Simulation summary

TiSnSe4 [C2/m, #12] was studied in rVV10, where its d_min(Sn–first shell) equals 2.762 Å and its distance from tin to the furthest atom in its first coordination sphere equals 2.814 Å.